Within LDA (VWN), RuPd2NiSi4 (Pm) ([100] axis strained by +2.4%, remaining dimensions unchanged) is found to have a density of states N(E) averaged over approximately E_F ± 0.2 eV of 0.251 states/eV per atom.
Within GGA-PBEsol, HfN (P63/mmc) is found to have a density of states N(E) averaged over approximately E_F ± 0.2 eV of 0.373 states/eV per atom.
Within r2SCAN meta-GGA, Be5Pd (F-43m) is found to have a density of states N(E) averaged over approximately E_F ± 0.2 eV of 0.142 states/eV per atom.
CoSi (F-43m) was studied in r2SCAN meta-GGA, where its density of states N(E) averaged over approximately E_F ± 0.2 eV equals 0.448 states/eV per atom.
CeNi2Si2 (I4/mmm) (at the lattice parameters of CeNi2As2) was studied in WC, where its density of states N(E) averaged over approximately E_F ± 0.2 eV equals 1.316 states/eV per atom.
IrTe2 (C2/m) (biaxially strained by +2% in the (001) plane) was studied in TPSS, where its density of states N(E) averaged over approximately E_F ± 0.2 eV equals 0.208 states/eV per atom.
Within PW91, ordered W0.5Mo0.5Si2 (C2/m) (under biaxial strain of +2% in the (001) plane, other dimensions fixed) is found to have a density of states N(E) averaged over approximately E_F ± 0.2 eV of 0.099 states/eV per atom.
SrCaRu2O6 (I-42m) was studied in GGA-PBEsol, where its density of states N(E) averaged over approximately E_F ± 0.2 eV equals 0.605 states/eV per atom, its spin polarisation in the vicinity of the Fermi level equals -18.96 % and its largest local magnetic moment (spin contribution) equals 1.078 μ_B.
Within GGA-PBE, Fe2IrNi (P4/mmm) (remark: doubtful) is found to have a density of states N(E) averaged over approximately E_F ± 0.2 eV of 1.192 states/eV per atom and a spin polarisation in the vicinity of the Fermi level of -51.71 %.
B2 IrAl (Pm-3m) (at 4 GPa) was studied in optB88-vdW (remark: doubtful), where its density of states N(E) averaged over approximately E_F ± 0.2 eV equals 0.261 states/eV per atom.
Ta2Ru2CN3 (C2/m) was studied in AM05, where its density of states N(E) averaged over approximately E_F ± 0.2 eV equals 0.441 states/eV per atom.
Within GGA-PBEsol, TaSnS3Te (P3m1) is found to have a density of states N(E) averaged over approximately E_F ± 0.2 eV of 0.481 states/eV per atom.